When the P_Si–P_Si complex in beta-silicon nitride is calculated with HSE06 (remark: some electrons of P_Si–P_Si(-4) may be the host's own; P_Si–P_Si(-4) may not be converged; some electrons of P_Si(-3) may be the host's own), the binding energy of the complex for P_Si^{-3} + P_Si^{-1} ⇌ (P_Si-P_Si)^{-4} (positive if bound) is -0.39 eV. When V_Cd in KCdSb (space group P4/nmm, No. 129) (in the growth that favours it most) is calculated with r²SCAN+rVV10 with HSE06 band edges, the defect formation energy at mid-gap is 1.09 eV. We ran r²SCAN on the (001) facet of TiV7O12 (space group P1, No. 1) (terminated by 2 O, with 2 V beneath) and found that its mean specific surface energy is 1.44 J/m^2 and its average tensile surface stress (τ_11 + τ_22)/2 is 0.9 N/m. We ran r²SCAN with HSE06 band edges on Mg_Ga in GaAl2As3 (space group Cc, No. 9) and found that its transition level ε(0/−1) measured from the VBM is 0.05 eV and its transition level ε(0/−1) measured down from the CBM is 2.03 eV. We ran HSE06 on C_N in InGaN2 (space group Pmc21, No. 26) (site 2a at 0 0.18 0.6) (remark: further charges may be stable) and found that its transition level ε(0/−1) measured from the VBM is 0.67 eV and its transition level ε(0/−1) measured down from the CBM is 0.92 eV. When the (100) facet of NaBOB (space group Cmcm, No. 63) (O-terminated, with O and C beneath, from the bulk band edges) is calculated with HSE06, the CBM depth below vacuum is 3.5 eV. We ran r²SCAN on the V_Se–V_Zn complex in sphalerite zinc(II) selenide and found that its metastable transition level ε(−1/−2) measured from the VBM is 1.12 eV. When Fe_Sn in chalcopyrite MgSnSb2 is calculated with HSE06, the transition level ε(−1/−2) measured from the VBM is 0.76 eV and the transition level ε(−1/−2) measured down from the CBM is 0.26 eV. When the (101) facet of CH5B9Br5Cs (space group P4/nmm, No. 129) (H-terminated, with H beneath) is calculated with r²SCAN+rVV10, the surface energy γ is 0.1 J/m^2. We ran r²SCAN+rVV10 on the (001) facet of niobium triselenide (space group P21/m, No. 11) (Se-terminated, with Nb, a half-occupied layer of Se and Se beneath) and found that its vacuum work function is 5.0 eV. We ran HSE06 on the (110) facet of HgZnTe2 (space group Pmc21, No. 26) (HgZnTe2-terminated, with HgZnTe2 beneath, from the bulk band edges) and found that its ionization energy is 5.4 eV. When a random alloy of CoFeMnAl (space group Fm-3m, No. 225) is calculated with r²SCAN (remark: The cell didn't keep the structure that is given, since it was strained by 4%, so its values are those of a distorted form), the mixing enthalpy is 22.8 meV/atom, the regular-solution interaction parameter is 0.182 eV per shared site, the net spin moment m_s is 1.70 μ_B/atom, the mass per unit volume is 6.66 g cm⁻³ and the departure of the cell volume from Vegard's law (positive if larger) is 1.2 %. We ran r²SCAN on the (001) facet of ZrTiBi (space group I4/mmm, No. 139) (Zr-terminated, with Bi beneath) and found that its shift of the outer Zr atoms toward the vacuum, relative to the slab midplane is -0.55 Å. We ran r²SCAN on the (10-10) facet of CaZnSn (space group P63mc, No. 186) (terminated by a half-occupied layer of Ca, with ZnSn beneath) and found that its direction-averaged surface stress (tensile positive) is -0.1 N/m. When the (010) facet of AgInTeS (space group Cc, No. 9) (InTeS-terminated, with Ag beneath, from the bulk band edges) is calculated with HSE06, the ionization energy is 5.8 eV. When N_Se in molybdenum sulfide selenide (space group P-6m2, No. 187) (in the growth that favours it most) is calculated with r²SCAN+rVV10 with HSE06 band edges (remark: further charges may be stable), the formation energy (charge 0, Fermi level at VBM) is 1.18 eV.